{"compound": "ScGeSbTe₄", "space_group": "P2₁/m", "method": "r2SCAN+rVV10", "lattice thermal conductivity along the a axis at 300 K from the Boltzmann transport equation with r2SCAN [W/mK]": 3.02, "component of the lattice thermal conductivity tensor along b at 300 K (DFT-r2SCAN, BTE) [W/mK]": 3.41, "lattice thermal conductivity along [001] at 300 K obtained by solving the BTE with r2SCAN force constants [W/mK]": 0.73, "cutoff MFP giving half of the total lattice thermal conductivity at 300 K by the BTE with the r2SCAN meta-GGA [nm]": 23.8, "mean κ_lat at 300 K with no phonon–isotope scattering (r2SCAN phonon BTE) [W/mK]": 2.40, "four-phonon contribution to the total scattering rate of heat-carrying phonons at 300 K (BTE, r2SCAN) [%]": 8.0}